| Formula | System | Theory | Remark | Br 3d5/2 core-level shift with respect to Hf-bound Br in gaseous HfBr4 [eV] |
|---|---|---|---|---|
| surface-hydroxylated (0001) α-Al2O3 (areal density of bridging OH = 15.3 nm⁻²) | Br atom (in Br3Hf; bonded to Hf; accepting an H bond from O; Br-Hf 2.56 Å; one of 2 alike) of the adsorbed product of the step O-H* + HfBr4 → O-HfBr3* + HBr, adsorption density 0.73 nm⁻² | HSE06 ΔSCF on r2SCAN+rVV10 geometries | not checked against measurements; the product may have lower forms | -3.14 |